{"formula": "orthorhombic LaScO3", "sg": "Pnma", "case": "La on Sc's site", "xc": "r2SCAN with HSE06 band edges", "unpaired electrons (charge +1)": 1, "unpaired electrons (charge 0)": 0.00}
{"formula": "sinoite (Si₂ON₂)", "case": "O-site C", "xc": "r2SCAN with HSE06 band edges", "transition level above valence band (+2/+1) [eV]": 0.47, "transition level below conduction band (+2/+1) [eV]": 6.14, "transition level above valence band (+1/0) [eV]": 0.52, "transition level below conduction band (+1/0) [eV]": 6.08, "transition level above valence band (0/-1) [eV]": 3.47, "transition level below conduction band (0/-1) [eV]": 3.14}